Computed values

* amorphous InGaZnO_x (In/Ga/Zn molar ratio 3/2/1), O atom (of those within 4 Å) whose 1s level changes most at an O vacancy holding one H (charge -1; with two electrons trapped on metals): r²SCAN ΔSCF (remark: not checked against measurements; a learned potential made the glass; most sites may ionize in a larger cell; some sites include a lasting rearrangement of the glass; most sites are probably less stable than at charge +1) O 1s ΔBE spread (1σ over 6 sites) 0.35 eV
* amorphous InGaZnO_x (In/Ga/Zn molar ratio 3/1/1), O atom (of those within 4 Å) whose 1s level changes most at an O vacancy holding one H (charge +1): r²SCAN ΔSCF (remark: not checked against measurements; a learned potential made the glass; some sites include a lasting rearrangement of the glass) O 1s ΔBE spread (1σ over 12 sites) 0.42 eV
* amorphous In-Ga oxide (In:Ga = 1:1), O atom (of those within 4 Å) whose 1s level changes most at an O vacancy holding one H (charge -1; with two electrons trapped on metals): LAK ΔSCF on r²SCAN geometries (remark: not checked against measurements; a learned potential made the glass; some sites may ionize in a larger cell; most sites are probably less stable than at charge +1) O 1s ΔBE spread (1σ over 10 sites) 0.29 eV
* a-Ga-Zn-O (cation ratio Ga:Zn = 2:1), O atom (of those within 4 Å) whose 1s level changes most at an O vacancy (charge +2): HSE06 ΔSCF on r²SCAN geometries (remark: not checked against measurements; a learned potential made the glass; some sites include a lasting rearrangement of the glass) O 1s ΔBE spread (1σ over 6 sites) 0.40 eV